Palladium substituting for silicon (Pd_{Si}) in 4H-SiC (P63mc, #186) (at a hexagonal (h) Si lattice site, total spin moment 2 μB in the 0 charge state and 3 μB in the -1 charge state) was studied in HSE06 + one-dimensional multiphonon theory (remark: from an extrapolated curve; other routes probably dominate; such values missed their lab check badly, and real capture can be far faster), where its σp(T = 300 K) for direct multiphonon capture of a hole at a defect of charge -1 equals 3e-20 cm², its σp(T = 150 K) for direct multiphonon capture of a hole at a defect of charge -1 equals 3.6e-20 cm², its σp(T = 450 K) for direct multiphonon capture of a hole at a defect of charge -1 equals 4.9e-20 cm², its Cp (300 K, direct multiphonon capture, defect charge q = -1 before capture) equals 2.7e-13 cm³/s and its thermal activation energy of σp near 300 K, hole capture by the defect in charge state -1 equals 0.01 eV. An interstitial molybdenum atom (Mo_{i}) in monoclinic HfO2 (μ_tot(q = +1) = 1 μB, μ_tot(q = 0) = 0 μB) was studied in DD-r2SCAN + one-dimensional multiphonon theory with HSE06 coupling (remark: the spin is unsure; other routes probably dominate; such values missed their lab check badly, and real capture can be far faster), where its electron-capture cross section of the +1 charge state at room temperature, direct multiphonon process equals 2e-16 cm².